Calculations on a surface Ru atom (bonded to O and 9 Ru, and to C of the adsorbate; 1.0 Å below the adsorbate-free surface's top heavy atom; one of 2 alike) beside intact adsorbed RuCpEt(CO)2 on O-precovered Ru(0001) (0.25 ML, hcp sites, 2×2) (adsorbate coverage of 0.99 per nm²) with r²SCAN on r²SCAN+rVV10 geometries (remark: at best metastable, as a reacted form is lower) yield a ground-state QTAIM charge of Ru of 0.26 e and a final-state partial charge on Ru from Bader analysis, including the charge of the core hole of -0.05 e.
With r²SCAN, we obtain for interstitial Ru in amorphous Ta75Si25 (relaxed from the largest voids, site-averaged) (remark: a learned potential made the glass) a net atomic charge of Ru at its resting site from Bader analysis of -1.41 e, a Bader volume of Ru at rest of 18.2 Å^3, an on-site magnetic moment of ruthenium in its relaxed configuration of 0.0 μ_B and an equilibrium distance between Ru and the closest atom of 2.36 Å.
Calculations on a surface Ru atom (bonded to 6 Al and 4 Ru, and to Si of the adsorbate; 0.1 Å below the adsorbate-free surface's top heavy atom) beside intact adsorbed SiF4 on bare RuAl (110) substrate (adsorbate coverage of 1.00 per nm²) with r²SCAN on r²SCAN+rVV10 geometries (remark: partly dissociated, with a bond stretched by over 18%; at best metastable, as a reacted form is lower) yield a ground-state QTAIM charge of Ru of -1.77 e and a final-state partial charge on Ru from Bader analysis, including the charge of the core hole of -1.71 e.
Calculations on interstitial Ru in amorphous Y2Si2O7 (q = +1, average of the lowest-energy sites of the cells) with r²SCAN (remark: a learned potential made the glass) yield a QTAIM charge of Ru of 0.63 e and a net magnetic moment (spin) of 1 μ_B.
Calculations on interstitial Ru in amorphous HfAl2O5 (total charge +2, sample mean over the set of cells) with r²SCAN (remark: a learned potential made the glass; an electronic state is unsure) yield an atoms-in-molecules charge of Ru at the migration TS of 0.99 e, a saddle-point net spin moment for migration of 1 μ_B, a nearest-neighbor distance of Ru at the transition state of migration of 1.98 Å and a transition-state strain energy of the glass matrix for migration of 4.44 eV.
Calculations on single Ru atom on freestanding monolayer 1H-MoSe2 with one Mo and its six coordinating Se atoms removed (where the adatom comes to rest) with r²SCAN+rVV10 yield a QTAIM charge of Ru of -0.12 e, a Hirshfeld magnetic moment of Ru of 0.00 μ_B, a net magnetic moment (spin) of 0 μ_B, a shortest Ru-Se distance of 2.44 Å and a shortest Ru-Mo distance of 2.56 Å.
Calculations on interstitial Ru in amorphous Ti35Al15N50 (relaxed from the largest voids, site-averaged) with r²SCAN (remark: a learned potential made the glass) yield a QB(Ru) at the TS of the lowest-Ea hop of -0.44 e, an atoms-in-molecules (AIM) volume of Ru at the saddle of the easiest diffusion jump of 20.4 Å^3, an atomic magnetic moment of Ru at the saddle of the minimum-barrier hop of 0.1 μ_B and a nearest-neighbour distance of Ru at the saddle point of the lowest-barrier hop of 2.08 Å.
With r²SCAN, we obtain for interstitial Ru in TaSi2 in P6222 a q_Bader(Ru) of -2.52 e, a local magnetic moment on Ru of 0.0 μ_B, a relaxation volume of 21.6 Å^3, a minimum Ru-Si distance of 2.19 Å and a minimum Ru-Ta distance of 2.73 Å.